{"compound": "pristine (100) surface of TiN", "system": "MoCl5 adsorbed on a full inhibitor layer of pentanenitrile (bound by BuCN → C5H8N* + ½ H2; 2.8 per nm²), 1.78 nm² supercell", "method": "transition-state theory on r²SCAN+rVV10", "remark": "not checked against measurements; with estimated vibrations", "Arrhenius activation energy of molecular desorption at 400 °C [eV]": 3.69, "log10 of the pre-exponential for desorption of the adsorbed molecule without reaction, in s⁻¹, at 400 °C": 19.3, "common logarithm of k_des in s⁻¹ for the molecularly adsorbed species leaving intact at 250 °C": -16.3, "common logarithm of k_des in s⁻¹ for the molecularly adsorbed species leaving intact at 400 °C": -8.4, "common logarithm of k_des in s⁻¹ for the molecularly adsorbed species leaving intact at 550 °C": -3.4}
{"compound": "amorphous HfO₂ with 6.7 OH/nm²", "system": "reaction O-H* + HfCl4 → O-HfCl3* + HCl at a full inhibitor layer of hexafluoroacetylacetone (enol) (bound by Hhfac + OH* → C5HO2F6* + H2O; 2.5 per nm²), less one molecule per cell,, 1.19 nm² supercell", "method": "optB88-vdW//r²SCAN+rVV10", "remark": "not checked against measurements; one patch of a glass that a learned potential made; the reference layer relaxed to a lower form", "ETS relative to the separated reactants [eV]": -0.86, "ΔE‡ (from the adsorbed state) [eV]": 0.56, "shift of the transition-state energy by the inhibitor, inhibited less uninhibited surface, each at its best site [eV]": 0.63, "reaction energy before product desorption, relative to the separated reactants [eV]": -1.08, "reaction energy including product desorption, relative to the separated reactants [eV]": -0.48}
{"compound": "amorphous SiO₂ with 4.1 OH/nm²", "system": "reaction O-[C10H23Si]* + HfCp(NMe2)3 → O-Hf(C5H5)(NMe2)2* + [C10H23Si]NMe2 (HfCp(NMe2)3 = (cyclopentadienyl)tris(dimethylamido)hafnium) at a full inhibitor layer of (dimethylamino)dimethyl(octyl)silane (bound by SiMe2(nOct)(NMe2) + H* → SiC10H23* + C2H7N; 2.8 per nm²), supercell area 1.45 nm², p_gas = 10 Pa", "method": "transition-state theory on r²SCAN+rVV10", "remark": "not checked against measurements; a higher saddle may lie on the way; an unconfirmed saddle; one patch of a glass that a learned potential made; the slab has a lower form; with estimated vibrations", "Arrhenius Ea of the reaction from the adsorbed state at 250 °C [eV]": 3.64, "log10 of the frequency factor for reaction of the adsorbed molecule in s⁻¹ at 250 °C": 10.2, "log k (base 10, k in s⁻¹) for the surface reaction from the adsorbed state at 250 °C": -24.8, "log10 of the reactive sticking coefficient at 250 °C": -34.7}